Computed values

At the r²SCAN level, rock-salt YN (Fm3̄m) (ε_[001] = -1.5%, uniaxial) (remark: without LO-TO splitting) shows a top optical phonon of 257 cm⁻¹. According to PET-OMat-S (machine-learned potential), Co₄Mn₃Fe (Im3̄m) has a bulk modulus of 148 GPa. At the r²SCAN level, FeAlGe (P4/nmm) (remark: without LO-TO splitting) shows a top optical phonon of 372 cm⁻¹. According to GFN1-xTB (tight binding), In2Ga2BAs5 (I-4m2) (+4.5% uniaxial strain along [110]) has a volume of 22.6 Å³ per atom. According to MACE-MPA-0 (machine-learned potential), Ti₃GaC (Cmcm) (ε_[001] = -0.8%, uniaxial) has an energy relative to the unstrained cell of 0.499 meV/atom and a uniaxial stress, positive in tension of -1.421 GPa. According to SOGGA, MgBe₃Se₄ (P4̄3m) has an energy of formation of -0.77 eV per atom. At the vdW-DF3-opt1 level, YScCuAg (F4̄3m) (at the lattice parameters of YScAuAg) shows a density of states within about 0.2 eV of the Fermi level of 0.692 states/eV per atom and a mean Fermi velocity of 4.417 10⁵ m/s. At the r²SCAN level, Ta₂VSi₆ (C222) shows an electron-phonon coupling constant λ of 0.378 and an electrons' mean free path at 300 K of 6.740 nm. According to r²SCAN, Ta3In (P4/mmm) (+0.8% uniaxial strain along [001]) has a lattice constant a of 3.424 Å, a lattice constant c of 6.404 Å, a density of 14.55 g/cm³, a mean distance to the nearest neighbour of 2.868 Å, a shortest distance from In to its first shell of neighbours of 2.978 Å and a longest distance from In to its first shell of neighbours of 3.424 Å. At the GGA-PBEsol level, Ga₂Al₄N₅P (P3m1) (under biaxial strain of +0.75% in the (112̄0) plane) shows a density of states within about 0.4 eV of the Fermi level of 0.077 states/eV per atom, an energy relative to the unstrained cell of 1.428 meV/atom and a mean in-plane stress, positive in tension of 2.384 GPa. According to r²SCAN, Cs₂PoI₆ (I4/m) (under biaxial strain of +1.5% in the (001) plane) (remark: without LO-TO splitting) has a top optical phonon of 137 cm⁻¹. According to DFT-LDA, AgInSe₂ (Pmn2₁) (remark: doubtful: it includes the strain energy of another functional's geometry) has an energy of formation of -0.27 eV per atom. In the lab, AgInSe2 (I-42d) shows a formation enthalpy of -241.8 kJ/mol, or -0.6265 eV/atom. According to r²SCAN, HfRhCuSi2 (I-4m2) has a density of states within about 0.2 eV of the Fermi level of 0.420 states/eV per atom. At the SCAN+rVV10 level, MnRuNiGa (I4̄m2) shows a density of states within about 0.4 eV of the Fermi level of 0.486 states/eV per atom, a spin polarisation near the Fermi level of 70.45 % and a largest spin moment on one atom of 3.492 μB. At the PET-OMAD-S (machine-learned potential) level, RbY₂AgS₄ (P6̄m2) shows a volume of 23.5 Å³ per atom. At the SCAN+rVV10 level, SrNiMnZn (R3m) shows a theoretical band gap of 0.00 eV.